Simulation summary

At the rev-vdW-DF2 level, AlHCl₂* on Al-terminated Ni₂Al₃(10-11) shows a zero-point energy change on adsorption of 0.01 eV, a net Bader charge on the adsorbate of -1.28 e, a work function change on adsorption (one adsorbate per 1.21 nm²) of 0.51 eV and a highest harmonic wavenumber of the adsorbate of 1860 cm-1. At the RPBE + defect scattering theory level, interstitial O next to a vacancy of Ir in Al3Ir in P63/mmc (remark: not checked against measurements; the lattice has imaginary phonons in one or more functionals; a host atom left its site as it relaxed; may depend on the cell's size) shows a residual resistivity in the dilute limit (averaged over directions) of 76.0 μΩ cm per at.%. According to HSE06 (relaxed in HSE06), interstitial O in amorphous In-Ga-Zn oxide (In:Ga:Zn = 3:1:1) (at a site where it rests at charge 0 as a peroxide ion, with O bonded to Zn at 2.00 Å, In at 2.19 Å, In at 2.21 Å, and O bonded to In at 2.33 Å, In at 2.42 Å, Zn at 2.50 Å, In at 2.55 Å, Fermi level at the conduction band minimum, against ½O2) (remark: a learned potential made the glass; not checked against measurements, and a related check on crystals missed; one site in one model; includes a lasting rearrangement of the glass) has a formation energy (charge -2) of -0.47 eV. According to r2SCAN+rVV10, a C atom (in a molecule with no bond to the surface; bonded to 2 H and 2 C; one of 4 alike) of intact adsorbed HexSH on hydroxylated (0001) surface of α-Al₂O₃ with a bridging OH density of 15.3 nm⁻² (areal coverage of 0.73 per square nanometer) has a bond length C-H of 1.10 Å, a shortest bond length C-C of 1.52 Å, a longest bond length C-C of 1.53 Å and a height above the adsorbate-free surface's top heavy atom of 4.1 Å. According to PBEsol ΔSCF on r2SCAN+rVV10 geometries, a surface Zn atom (bonded to 4 O, and to Ti of the adsorbate; 1.4 Å below the adsorbate-free surface's top heavy atom) beside the adsorbed product of the step Ti(OiPr)4 → Ti(OiPr)3* + OiPr* on clean (10-10) surface of wurtzite ZnO (areal coverage of 0.75 per square nanometer) (remark: its lab check passed, but had no case like this; the product may have lower forms) has a core-level Zn 2p3/2 binding-energy shift (relative to the substrate's own line) of 0.64 eV. According to harmonic transition-state theory on RPBE//rev-vdW-DF2, the CHCCCHCHO + O → CHCCCHCO + OH reaction with all species adsorbed on Rh(100) has a log10 of the forward rate constant in s⁻¹ (200 °C, per site at unit coverages) of 0.1, a log10 of the forward rate constant in s⁻¹ (300 °C, per site at unit coverages) of 2.2, a log10 of the forward rate constant in s⁻¹ (400 °C, per site at unit coverages) of 3.8 and a log10 of the backward rate constant in s⁻¹ (300 °C, per site at unit coverages) of -1.7. At the r2SCAN level, interstitial S diffusion in Ta in #136 (highest-energy transition state for [001] diffusion, S with 6 Ta nearest neighbours, displaced host Ta) shows a Bader charge of S of -1.54 e and a Bader volume of S of 16.0 Å³. At the HSE06 on r2SCAN geometries level, an O atom (bonded to 1 In and 2 Ga at 1.81 to 2.13 Å) in amorphous In-Ga-Zn-O (In:Ga:Zn = 1:2:1) (non-defective cell, melt-quench realization 5) (remark: such values missed their lab check; a learned potential made the glass) shows a quadrupole coupling C_Q of ¹⁷O of 4.42 MHz. According to PBEsol + harmonic transition-state theory on rescaled r2SCAN geometries and vibrations, interstitial F diffusion in molybdenum silicide (MoSi₂) in #139 (slowest axis ∥ [001]) (remark: not checked against measurements; most of the impurity would be trapped at vacancies, so a measured diffusivity would be lower) has a log10 of the diffusivity in m²/s (100 °C) of -14.4, a log10 of the diffusivity in m²/s (400 °C) of -10.9, a log10 of the diffusivity in m²/s (800 °C) of -9.3, an activation energy of diffusion (Arrhenius slope at 400 °C) of 0.58 eV and a log10 of the diffusion prefactor D0 in m²/s (400 °C) of -6.5. According to r2SCAN-D4//ωB97X-D3(BJ), the gas-phase ion-pair formation e⁻ + GaCp3 → GaCp2⁺ + Cp⁻ + e⁻ (remark: not checked against measurements) has a thermochemical threshold energy at 0 K of 6.59 eV. According to r2SCAN, Cu on the Si site at the coincidence interface between tetragonal WSi₂(110) and N-terminated TiN(111) (0.71 nm² of interface per solute atom, surface cell ratio 4:9, relative rotation 0.2°, residual TiN strain 1.2% / 0.4%) (remark: not checked against measurements; an idealized interface, with no sites tried inside the TiN; the fracture surfaces are metastable) has a free-surface segregation energy from a substitutional site in bulk WSi2 (negative if bound) (solute on the WSi2 fracture surface) of -0.24 eV. According to LAK on r2SCAN geometries, an H atom (of a hydroxyl; nearest O at 0.989 and 1.80 Å; its O has In at 2.32 Å (which has 6 O), In at 2.34 Å (5 O), In at 2.35 Å (6 O)) at interstitial H (charge +1; as a hydroxyl; nearest metals In at 2.7 Å, Zn at 2.9 Å, In at 3.0 Å, Zn at 3.0 Å and In at 3.0 Å) in amorphous In-Ga-Zn-O (In:Ga:Zn = 2:2:1) (remark: such values missed their lab check, which had only other elements; a learned potential made the glass; includes a lasting rearrangement of the glass) has a quadrupole coupling C_Q of ²H of 0.221 MHz and a field-gradient asymmetry η of 0.02. At the HSE06 level, Auᵢ in rhombohedral Sb₂Te₃ (μi = μi(pure element) for every species) (remark: an unsure finite-size correction; a lower state may be missing; not checked against measurements) shows a formation energy with Fermi level in mid gap of 0.91 eV, a most stable charge with Fermi level in mid gap of 1 e, a formation energy with Fermi level at valence band top (charge +1) of 0.68 eV and a formation energy with Fermi level at valence band top (charge -1) of 1.30 eV. According to DD-PBE0 on HSE06 geometries, Ni_Al in aluminum nitride (AlN) (charge 0, spin 3/2, about C3v symmetry, nucleus: N with 4 Al at 1.89 to 1.90 Å, 4.78 Å from the atom with the most spin, mean of 9 alike) has an isotropic ¹⁴N hyperfine coupling a of 0.44 MHz, an axial ¹⁴N hyperfine coupling b (A∥ = a + 2b) of 0.20 MHz, a quadrupole coupling eQVzz/h of ¹⁴N of -0.02 MHz and a net spin on the atom (in its Voronoi cell) of 0.008 electrons. According to r2SCAN on HSE06 geometries, Sc_Si-F_C in 4H-CSi (4H polytype, charge +1, spin 1/2, on the hexagonal site of C and the quasi-cubic site of Si, about Cs symmetry, nucleus: C with 4 Si at 1.87 to 1.89 Å, 4.57 Å from the atom with the most spin) (remark: in a test radical the isotropic part was over 25% off the all-electron value) has an isotropic ¹³C hyperfine coupling a of 16.2 MHz and an axial ¹³C hyperfine coupling b (A∥ = a + 2b) of 1.96 MHz. According to DD-PBE0 on HSE06 geometries, Hg_Si in β-N₄Si₃ (charge -1, spin 1/2, about Cs symmetry, nucleus: Hg with 4 N at 2.07 to 2.16 Å, part of the defect, 2.16 Å from the atom with the most spin) (remark: the isotropic part lacks core polarization) has an isotropic ¹⁹⁹Hg hyperfine coupling a of -1023 MHz and an axial ¹⁹⁹Hg hyperfine coupling b (A∥ = a + 2b) of 154 MHz. According to DD-RSH-CAM, Li_Al in yttrium aluminum garnet (Al₅O₁₂Y₃) (24d site, 4-fold O coordination, mean distance 1.77 Å) (remark: a charge may not be stable; the host's gap may be too wide) has a transition level above valence band (+3/+2) of 1.82 eV, a transition level below conduction band (+3/+2) of 6.26 eV, a transition level above valence band (+2/+1) of 1.92 eV and a transition level below conduction band (+2/+1) of 6.16 eV. At the r2SCAN-D4/SMD//B3LYP-D4 level, F⁻-induced cleavage of the Si-C bond of Si(OH)₃-C₆H₅ in water (cluster model of an as-deposited or plasma-treated low-k film) (explicit solvation by 3 further H2O, 1 mol dm⁻³ etchant, by an associative mechanism) (remark: this method missed its lab check) shows a Gibbs energy of the reactant complex relative to the separated reactants (25 °C) of 8.6 kJ/mol, a Gibbs energy of the first transition state relative to the separated reactants (Si-F forms, 25 °C) of 47.1 kJ/mol, a Gibbs energy of the intermediate relative to the separated reactants (adduct, 25 °C) of 31.5 kJ/mol, a Gibbs energy of the second transition state relative to the separated reactants (Si-C breaks and 2 H transfers, 25 °C) of 119.9 kJ/mol and a Gibbs energy of the product complex relative to the separated reactants (25 °C) of -78.9 kJ/mol. At the HSE06 level, Li on Ga's site next to interstitial H in wurtzite GaN in P63mc (charge 0, spin 1/2, about Cs symmetry, nucleus: Ga with 4 N at 1.94 to 1.95 Å, 3.53 Å from the atom with the most spin) (remark: the isotropic part lacks core polarization) shows a principal ⁶⁹Ga hyperfine value (smallest in size) of -11.3 MHz, a principal ⁶⁹Ga hyperfine value (middle in size) of -12.6 MHz and a principal ⁶⁹Ga hyperfine value (largest in size) of -12.8 MHz. At the ωB97M-V//ωB97X-D3(BJ) level, the encounter complex of Ru(CO)₄ and HF en route to the oxidative-addition product RuHF(CO)₄ in the gas phase (singlet spin state) (remark: not checked against measurements) shows an enthalpy at 298 K relative to the separated reactants of -26.9 kJ/mol. According to PBEsol, Mn 4-atom cluster supported on TiN(111) with a complete O layer occupying the next layer of N sites (unreacted with the surface) (remark: the same calculation in r2SCAN+rVV10 missed its lab check; an idealized termination) has an energy of the heaped or upright form less the flat-lying form of 0.34 eV. At the HISS level, an N vacancy with added F near the interface of Si3N4 on Si(001) (3.7 Å into the amorphous Si3N4 from interface 1) (remark: one site in one model; not checked against measurements) shows a passivation reaction energy (negative if exothermic) exchanging atoms with F2 molecules (Fermi level at mid-gap of Si) of -4.66 eV and a passivation reaction energy (negative if exothermic) from HF, releasing 1/2 H2 (Fermi level at mid-gap of Si) of -1.62 eV. At the HISS level, a Si vacancy near the SiO₂/Si₀.₇₅Ge₀.₂₅(110) interface (Si₀.₇₅Ge₀.₂₅ strained to Si) (8.7 Å into Si₀.₇₅Ge₀.₂₅ from interface no. 1, site having 3 Ge and 1 Si atoms as bonding partners) (remark: one site in one model; not converged with the cell's size; the same calculation in HSE06 missed its lab check) shows a transition level above valence band of Si0.75Ge0.25 (+1/0) of 0.06 eV. According to HISS, Oᵢ-Va_Si in zinc blende Si₀.₅Ge₀.₅ (ordered alloy, total magnetic moment 0 μB for q = 0 and 1 μB for q = -1) (remark: the same atoms are lower as another defect; such values missed their lab check) has a vertical emission energy if radiative (electron capture at charge 0) of 0.55 eV, a vertical photoionization energy (electron release from charge -1) of 0.84 eV, a vertical emission energy if radiative (hole capture at charge -1) of 0.51 eV and a vertical photoionization energy (hole release from charge 0) of 0.80 eV. At the r2SCAN+rVV10//rev-vdW-DF2 level, the surface step N,N,N′,N′-tetramethylethylenediamine* → CH₃N(CH₃)CH₂CHN(CH₃)CH₃* + H* on Co/Si-terminated CoSi₂(110) (tmeda: tetramethylethylenediamine) (remark: not checked against measurements) shows a reaction energy (each species adsorbed separately) of -0.51 eV. According to HSE06, Auᵢ in ferroelectric LiO₃Ta in #161 (remark: a further charge may be stable; a lower state may be missing; the guest may have taken a host atom's site; this method missed its lab check) has a highest stable charge of 5 e and a lowest stable charge of 0.00 e. According to r2SCAN-D4//ωB97X-D3(BJ), InCl₃ + GeH₃ → InCl₂ + GeH₃Cl (abstraction, gas phase) (remark: the same calculation in ωB97M-V missed its lab check on activation energies) has an activation enthalpy at 298 K (from separated reactants, doublet path) of -20.3 kJ/mol. According to RPBE ΔSCF on r2SCAN+rVV10 geometries, a surface Pt atom (bonded to 9 Pt, and to Si of the adsorbate; 0.1 Å above the adsorbate-free surface's top heavy atom; one of 2 alike) beside the adsorbed product of the step SiH2Cl* → SiH2* + Cl* (earlier: SiH2Cl2 dissociates at its bond to Cl) on bare Pt(111) (coverage 0.94 per nm²) (remark: its lab check passed, but had no case like this; the program warned about the relaxation's electronic state; the product may have lower forms) has a core-level Pt 4f7/2 binding energy (from the Fermi level, calibrated to one measured line) of 71.34 eV and a core-level Pt 4f7/2 binding-energy shift (relative to the substrate's own line) of 0.28 eV. According to ωB97M-V//r2SCAN+rVV10, the reaction O-H* + O-Ni(acac)* → (O)2Ni* + Hacac (later ligand exchange; following O-H* + Ni(acac)2 → O-Ni(acac)* + Hacac; the grafted Ni is bonded to one O, one OH and one Si of the surface) on amorphous SiO₂ surface bearing 4.1 OH groups per nm² (lateral cell area of 1.45 nm²) (remark: r2SCAN+rVV10 missed its lab check on barriers; a second program differs on some of this step's energies; a spin crossing wasn't calculated; a structure isn't fully relaxed; one patch of a glass that a learned potential made) has an activation barrier of 0.99 eV and a reverse barrier (from the adsorbed products) of 0.13 eV. According to PBE0-D3(BJ) on a saddle from the learned potential OrbMol-v2, the gas-phase ligand exchange SiCl(CH2CH3)(CH3)2 + Zn(C2H5)2 → SiCl(CH2CH3)2(CH3) + Zn(C2H5)(CH3) (remark: not checked against measurements; DFT didn't confirm this saddle) has a transition-state electronic energy relative to the separated reactants (singlet path) of 158.5 kJ/mol. According to RPBE//r2SCAN+rVV10, the removal of one surface atom as Nb(g) on Nb(110) + 26.1 H/nm² (adsorbed on the bare surface) (A = 0.92 nm² per surface cell) (remark: not checked against measurements; an upper bound) has a removal energy (at the easiest site found, with any ligands taken from the surface) of 7.96 eV. According to RPBE, H diffusion along the Σ13 (320)[001] symmetric tilt grain boundary in fcc Cu (remark: the same calculation in r2SCAN missed its lab check) has an activation energy including any defect formation (along [001]) of 0.17 eV, an activation energy including any defect formation (along [2-30]) of 0.52 eV, an activation energy in the easiest direction minus the bulk's of -0.15 eV and an activation energy in the easiest direction minus the bulk's, plus the segregation energy of -0.34 eV.